First-principles data

When InGa2AlO6 in R3 (+1.2% biaxial strain in the (0001) plane) is calculated with PBEsol, the ε(0) is 14.7.
When SrCaHfZrO6 in F-43m is calculated with HSE06@PBE, the calculated smallest valence-to-conduction band gap at the same k-point is 5.385 eV.